Calculated properties

Q: What does optB88-vdW//rev-vdW-DF2 give for the reaction SiH3CH3* → SiH2CH3* + H* on Ni/Si-terminated NiSi(111) precovered with 1.3 iPr-amd per nm² (1.54 nm² cell, iPr-amd: N,N'-diisopropylacetamidinate) (remark: not checked against measurements; an adsorbed state may be short-lived)?
A: The reaction energy (each species adsorbed separately) is -0.89 eV.

Q: What does RPBE//rev-vdW-DF2 give for the reaction N2H4* → NH2NH* + H* on Ru(0001) precovered with 1.3 dmpd per nm² (1.59 nm² cell, dmpd: 2,4-dimethylpentadienyl) (remark: not checked against measurements)?
A: The reaction energy (each species adsorbed separately) is -0.59 eV.

Task: estimate the RPBE//rev-vdW-DF2 result for the reaction MoH(Cp)* → MoH* + (Cp)* on Mo/Si-terminated tetragonal MoSi2(110) (remark: this method puts whole depositions too far uphill).
Answer: reaction energy (each species adsorbed separately) 2.56 eV

Task: estimate the RPBE//rev-vdW-DF2 result for the reaction Ni(CH3CH(CH3)NC(CH3)NC(CH3)CH3)(iPr-amd)* → Ni(iPr-amd)* + CH3CH(CH3)NC(CH3)NC(CH3)CH3* on Al-terminated Ni2Al3(10-11) (iPr-amd: N,N'-diisopropylacetamidinate) (remark: this method puts whole depositions too far uphill).
Answer: reaction energy (each species adsorbed separately) -1.69 eV

Task: estimate the rev-vdW-DF2//r2SCAN+rVV10 result for the reaction Cl(g) + H* → HCl(g) (abstraction by a radical) at a surface Si atom on H-covered 4H-SiC(11-20) (1.07 nm² cell) (remark: not checked against measurements; other bonds change too).
Answer: reaction energy (from the separated reactants to the separated products) -0.73 eV, reaction energy (from the separated reactants to the adsorbed products, before desorption) -1.16 eV and desorption energy of the gaseous product 0.43 eV

Q: What does HSE06-D3(BJ)//r2SCAN+rVV10 with a ωB97M-V cluster correction give for the etch step (*Ge)3GeBr + NH3(g) → (*Ge)3Ge(NH2) + HBr(g) (NH3 replacing Br) on Ge(111) whose top-layer Ge atoms each carry one Br (surface unit cell of 1.25 nm²) (remark: not checked against measurements; other bonds change too)?
A: The reaction energy (from the separated reactants to the separated products) is 0.82 eV, the reaction energy (from the separated reactants to the adsorbed products, before desorption) is 0.55 eV and the desorption energy of the gaseous product is 0.27 eV.

Task: estimate the rev-vdW-DF2//r2SCAN+rVV10 result for the etch step H(g) → H (on the site's neighbour Si), with none of the surface's bonds parted (the first reaction of H• near the Si-Si back bond of (*Si)2SiH2; once the site has reacted with 1 H2) on Si0.5Ge0.5(100)-(2×1), with one H on each dimer atom (near the site: one Si that starts bonded to Si at 2.35, Si at 2.36, Si at 2.39 and Ge at 2.41 Å, 1.22 nm² cell) (remark: not checked against measurements; one random arrangement of the alloy).
Answer: reaction energy (from the separated reactants to the product) -0.94 eV

Q: What does optB88-vdW//rev-vdW-DF2 give for the reaction Hf(MeCp)2(NH)* → Hf(MeCp)(NH)* + (MeCp)* on Hf/N-terminated HfN(100) (remark: this method puts whole depositions too far uphill; an adsorbate's ring lies on the surface, and has nearly left its metal)?
A: The reaction energy (each species adsorbed separately) is -0.18 eV.